crystal; symmetry; system; functional; hole conductivity effective mass (directional harmonic mean) [m₀]
KCsTeCl6; F-43m, #216; +4.5% biaxial strain in the (111) plane; r2SCAN+D3(BJ); 2.540